Simulation summary

According to dielectric-dependent range-separated hybrid r2SCAN, As-for-Se substitution in a freestanding 1T-phase ZrSe2 monolayer (remark: a shallow level, mostly set by the cell's size; depends on the cell's size; one charge is never the lowest in HSE06 (negative U); such values missed their lab check) has an acceptor ionization energy (0/−1) of 0.54 eV, a (0/−1) defect level below the bottom of the conduction band of 1.28 eV and a position of the 0/-1 defect transition level relative to E_vac of -5.96 eV. According to DD-RSH-CAM, interstitial C in monoclinic As2Se3 (space group P21/c) (remark: a lower state may be missing; this method missed its lab check) has a (+2/0) defect level above the top of the valence band of 0.52 eV, a (+2/0) defect level below the bottom of the conduction band of 1.67 eV, an acceptor ionization energy (0/−1) of 1.26 eV, a (0/−1) defect level below the bottom of the conduction band of 0.92 eV, a (−1/−2) defect level above the top of the valence band of 1.52 eV and a (−1/−2) defect level below the bottom of the conduction band of 0.67 eV. At the DD-r2SCAN level, a Te dopant on an O site in β-gallia (space group C2/m) (lowest formation energy configuration for each q) (remark: not checked against measurements) shows a (+2/0) defect level above the top of the valence band of 2.89 eV, a pressure dependence of the (+2/0) level above E_V, d(E_T − E_V)/dP of 16 meV/GPa and a pressure coefficient of E_C − ε(+2/0) of 29 meV/GPa. According to r2SCAN with HSE06 band edges, a Sb dopant on a B site in BN (boron nitride) (space group F-43m) (remark: an unsure finite-size correction; the host's gap may be too narrow) has a (+2/+1) defect level above the top of the valence band of 3.94 eV and a (+2/+1) defect level below the bottom of the conduction band of 1.85 eV. At the DFT-r2SCAN level, an O monovacancy in alpha-quartz silicon dioxide (total magnetic moment 1 μB for q = +1 and 0 μB for q = 0, metastable configuration at q = 0) (remark: one charge is never the lowest (negative U); this method missed its lab check) shows a (+1/0) defect level above the top of the valence band of 4.13 eV and a donor ionization energy (+1/0) of 2.47 eV. At the DFT-HSE06 level, F in an interstitial position adjacent to a substitutional C atom in Si (silicon) (lowest formation energy configuration for each q) shows a (+1/−1) defect level above the top of the valence band of 0.86 eV, a pressure dependence of the (+1/-1) level above E_V, d(E_T − E_V)/dP of -19 meV/GPa and a pressure coefficient of E_C − ε(+1/-1) of 2 meV/GPa. At the r2SCAN+rVV10 level, Cl-for-S substitution in a freestanding 1T-phase SnS2 monolayer (remark: a shallow level, mostly set by the cell's size; depends on the cell's size; such values missed their lab check) shows a (+1/0) defect level above the top of the valence band of 1.56 eV, a donor ionization energy (+1/0) of 0.40 eV and a position of the +1/0 defect transition level relative to E_vac of -5.56 eV. At the DFT-HSE06 level, an Al dopant on a Te site in alpha-tellurium dioxide (space group P4_12_12) (remark: the host's gap may be too narrow) shows a (−1/−3) defect level above the top of the valence band of 3.11 eV and a (−1/−3) defect level below the bottom of the conduction band of 1.10 eV.